formula	space group	case	method	result
Nb3Rh	Pm-3n, #223	(111) plane strained biaxially by +1%	hybrid DFT (HSE06)	electronic density of states near the Fermi level (within about 0.2 eV) 0.392 states/eV per atom; elastic strain energy 3.263 meV per atom; average in-plane stress (tensile positive) 3.128 GPa
Zr4AgZn3	P4/mmm, #123	-	HSEsol	electronic density of states near the Fermi level (within about 0.2 eV) 0.449 states/eV per atom
Sc2SeP	R-3m, #166	-	AM05	electronic density of states near the Fermi level (within about 0.2 eV) 0.383 states/eV per atom; Fermi velocity averaged over the Fermi surface 5.670 10⁵ m/s
ZrVC	C2/m, #12	-	hybrid DFT (HSE06)	electronic density of states near the Fermi level (within about 0.2 eV) 0.413 states/eV per atom